Simulation summary

Within r²SCAN, the (130) surface of La3Pt2Si3 (Cmcm) is found to have a surface energy of 1.0 J/m2. TiCoBi(100) surface (F-43m) (non-spin-polarized) was studied in r2SCAN+rVV10, where its surface energy equals 1.9 J/m2. Within r2SCAN+rVV10, LiGeTe2(012) surface (P-1) (remark: perhaps lowered by a distortion) is found to have a surface energy of 0.5 J/m2. W3Al2C(310) surface (P4132) was studied in r²SCAN, where its surface energy equals 2.4 J/m2. Within r2SCAN+rVV10, chalcopyrite CaGeN2(110) surface is found to have a surface energy of 1.7 J/m2. Sc6Se2S(110) surface (P21/c) was studied in r²SCAN, where its surface energy equals 1.1 J/m2. Within r²SCAN, PdCd4(321) surface (Im-3m) is found to have a surface energy of 0.8 J/m2. B-site ordered inverse spinel nickel ferrite(210) surface (P4122) was studied in r2SCAN+U+rVV10, where its surface energy equals 1.8 J/m2. CBTS(11-21) surface (P3121) was studied in r2SCAN+rVV10 (remark: may be polar), where its surface energy equals 0.7 J/m2. The (015) surface of Zr3Mn4Si4 (Immm) was studied in r²SCAN, where its surface energy equals 2.0 J/m2. Within r²SCAN, Pd6Ag5Sb(113) surface (Pmmm) is found to have a surface energy of 1.1 J/m2. Within r2SCAN+rVV10, thorium digermanide(110) surface (Cmmm) is found to have a surface energy of 1.2 J/m2. YRhO3(301) surface (Pnma) was studied in GGA-PBEsol (remark: may be polar), where its surface energy equals 1.8 J/m2. The (021) surface of Ba5(BO3)3(CN) (C2221) was studied in r²SCAN, where its surface energy equals 0.7 J/m2. Ca5ZnO6(10-1) surface (C2/m) was studied in r²SCAN, where its surface energy equals 0.7 J/m2. VIr2Al8(123) surface (Immm) was studied in r²SCAN, where its surface energy equals 1.7 J/m2.